Calculated properties

quasi-skutterudite Ca₃Ir₄Sn₁₃ | r2SCAN | dNN(Ir–Sn) 2.67 Å | shortest Sn–Sn bond length 2.97 Å | dNN(Ca–Sn) 3.43 Å
FeIr5 (P4/mmm) | r2SCAN | Fe 3d partial density of states at the Fermi level per eV per Fe atom 0.55 | Ir 5d partial density of states at the Fermi level per eV per Ir atom 0.79
hexagonal Zr₃Ta₂Ge₃ (P6₃/mcm) | r2SCAN | electron occupation of the 4d subshell per zirconium atom 3.1 | mean energy of the filled zirconium 4d states measured from the Fermi level -2.27 eV | electron occupation of the 5d subshell per tantalum atom 4.1 | mean energy of the filled tantalum 5d states measured from the Fermi level -2.52 eV | electron occupation of the 4s subshell per germanium atom 1.3 | mean energy of the filled germanium 4s states measured from the Fermi level -9.58 eV
Sr2CuAg2 (C2/m) | r2SCAN | heat of formation -0.19 eV atom⁻¹